DFT results

Q: What does HSE12 give for SrCaMg₄In₂Sn₂ (space group Amm2, orthorhombic)?
A: The density of states within about 0.2 eV of the Fermi level is 0.210 states/eV per atom.

Task: estimate the LDA result for RbKS₆ (space group C2/m, monoclinic).
Answer: density of states within about 0.2 eV of the Fermi level 1.008 states/eV per atom

Task: estimate the r2SCAN+rVV10 result for Nb₂PtAl₃ (space group Cmmm, orthorhombic).
Answer: density of states within about 0.2 eV of the Fermi level 0.322 states/eV per atom

Task: estimate the rVV10 result for Ge₂TeSe₄S₂ (space group C2, monoclinic) (uniaxial [010] strain of -2%).
Answer: density of states within about 0.2 eV of the Fermi level 0.202 states/eV per atom, energy relative to the unstrained cell 2.015 meV/atom and uniaxial stress, positive in tension -1.338 GPa

Task: estimate the PBEsol result for Y₄AgIn (space group P4/mmm, tetragonal).
Answer: density of states within about 0.2 eV of the Fermi level 1.304 states/eV per atom, shear modulus (Hill average) 28.86 GPa, Young's modulus (Hill average) 73.83 GPa, elastic constant C11 81.78 GPa, elastic constant C12 34.11 GPa and elastic constant C13 48.25 GPa

Task: estimate the HSE06 result for La2RhNiB2N2 (space group P-4m2).
Answer: density of states within about 0.2 eV of the Fermi level 0.213 states/eV per atom, shear modulus (Hill average) 81.98 GPa, Young's modulus (Hill average) 211.8 GPa, elastic constant C11 255.6 GPa, elastic constant C12 118.8 GPa and elastic constant C13 119.7 GPa

Q: What does r2SCAN give for TiRuPtAl (space group F-43m)?
A: The density of states within about 0.2 eV of the Fermi level is 0.892 states/eV per atom and the mean Fermi velocity is 2.609 10⁵ m/s.

Q: What does r2SCAN+rVV10 give for NiPt₅Fe₂ (space group I4/mmm, tetragonal) ((001) biaxial strain, ε = -3.6%)?
A: The density of states within about 0.2 eV of the Fermi level is 0.682 states/eV per atom, the spin polarisation near the Fermi level is -41.28 %, the largest spin moment on one atom is 3.467 μB, the energy relative to the unstrained cell is 42.07 meV/atom and the mean in-plane stress, positive in tension is -14.38 GPa.

Task: estimate the SCAN result for Ba₂TiMnSe₆ (space group P3̄m1, trigonal) (+2.25% (0001) biaxial strain, out-of-plane dimension fixed) (remark: not the ground state).
Answer: density of states within about 0.2 eV of the Fermi level 0.171 states/eV per atom, spin polarisation near the Fermi level 32.16 % and largest spin moment on one atom 3.273 μB

Task: estimate the r2SCAN result for BaHgZn₂Ga (space group Imm2, orthorhombic) (at a pressure of 2 GPa).
Answer: density of states within about 0.2 eV of the Fermi level 0.508 states/eV per atom

Task: estimate the PBEsol result for Sc₂SbBi (space group P6₃/mmc, hexagonal) (at a pressure of 2 GPa).
Answer: density of states within about 0.2 eV of the Fermi level 0.240 states/eV per atom

Task: estimate the PBEsol result for BaSrF₂ (space group R3̄m, rhombohedral) ((0001) biaxial strain, ε = +3%).
Answer: density of states within about 0.2 eV of the Fermi level 0.265 states/eV per atom, mean Fermi velocity 2.620 10⁵ m/s, energy relative to the unstrained cell 10.15 meV/atom and mean in-plane stress, positive in tension 1.900 GPa

Q: What does r2SCAN give for RuNi₂Ge₄ (space group R3̄m, rhombohedral)?
A: The density of states within about 0.2 eV of the Fermi level is 0.486 states/eV per atom.

Task: estimate the r2SCAN+SOC result for SnCSi (space group Imm2, orthorhombic).
Answer: density of states within about 0.2 eV of the Fermi level 0.185 states/eV per atom

Task: estimate the SCAN result for Co2NiZnN (space group P4/mmm) (remark: doubtful: the cells may be in different spin or electronic states, so their differences needn't come from the stated change).
Answer: density of states within about 0.2 eV of the Fermi level 0.227 states/eV per atom, spin polarisation near the Fermi level -1.71 % and largest spin moment on one atom 1.369 μB

Task: estimate the AM05 result for LaCoSb2 (space group P4/nmm).
Answer: density of states within about 0.2 eV of the Fermi level 0.674 states/eV per atom, spin polarisation near the Fermi level -1.15 % and largest spin moment on one atom 0.872 μB